| formula | system | functional | remark | result |
|---|---|---|---|---|
| a free-standing (0001) film of 6 cation layers cut from wurtzite (P63mc) GaN | 2×2 cell, with 2 × (NH2⁻ added on the positive face and H⁺ added on the negative face) per 35 Å² cell | r2SCAN+rVV10 | not checked against measurements | average metal–nitrogen bond distance for N bonded to 4 cations at the positively poled surface 1.97 angstrom; mean net Bader charge of N coordinated to 4 metal atoms at the positive polar face -1.60 e; d_avg(NH₂–cation) for 1-coordinate NH₂ at the positive polar surface 1.91 angstrom; Bader charge averaged over NH₂ species bonded to 1 cation at the surface with positive bound charge -0.62 e; mean distance from NH₂ to its 2 neighboring cations at the surface with positive polarization charge 2.09 angstrom; mean Bader charge of μ_2-NH₂ on the face at the positive end of the polarization -0.55 e |
| freestanding HfO₂ membrane with (211) faces and 5 cation layers, derived from the antipolar orthorhombic Pbca polymorph | planes indexed using lattice constants 10.0, 5.2, 5.0 Å, surface oxygen replaced by NH, 4 on each face of the 89 Å² cell | r2SCAN+rVV10 | not checked against measurements | ⟨M–N⟩ bond length of 4-coordinated surface N atoms 2.11 angstrom; mean Bader charge qB of μ_4-N at the surface -1.68 e; mean cation–NH bond distance for 3-fold coordinated NH at the surface 2.26 angstrom; average Bader charge on surface NH groups coordinated to 3 metal atoms -1.22 e; mean cation–NH₂ bond distance for 2-fold coordinated NH₂ at the surface 2.30 angstrom; average Bader charge on surface NH₂ groups coordinated to 2 metal atoms -0.64 e |